- parallel bilayer of WGe2N4 midway between AbBcBbA BcCaCcB and AbBcBbA CaAbAaC stacking, site order: bottom to top, uppercase = anion: optB86b-vdW (remark: not checked against measurements) E − E(AbBcBbA BcCaCcB) 15.18 meV per unit cell, vertical separation between the closest atomic planes of neighboring layers 2.969 Å
- parallel bilayer of MoSi2N4 with its upper layer shifted 1/6 of the cell's long diagonal from AbBcBbA AbBcBbA stacking, at -4% biaxial strain, sites lettered from the bottom, anions in capitals, AbBcBbA BcCaCcB is at 1/3: r²SCAN+rVV10 (remark: not checked against measurements) E − E(AbBcBbA BcCaCcB) 28.90 meV per unit cell, vertical separation between the closest atomic planes of neighboring layers 3.198 Å, potential step (top vacuum minus bottom vacuum) 17.5 mV
- a bilayer of MoSiGeN4 (N-Si-N-Mo-N-Ge-N from the bottom) on WSi2N4 in AbBcBbA CaAbAaC stacking, sites lettered from the bottom, anions in capitals, strained to a common lattice: HSE06-D3(BJ) on r²SCAN+rVV10 geometries (remark: not checked against measurements; sensitive to the layer spacing, which this method didn't relax) E − E(AbBcBbA BcCaCcB) 0.22 meV per unit cell